Calculated properties

beryllium lead sulfide (BePb3S4) (P-43m) (at the lattice parameters of BeCd3S4) was studied in PBEsol, where its D(E) averaged from about 0.2 eV below to about 0.2 eV above E_F equals 0.370 states/eV per atom.